DFT results

Task: estimate the SevenNet-0 (machine-learned potential) result for MoHgSr2O6 (I4/m).
Answer: volume per atom 14.5 Å³ per atom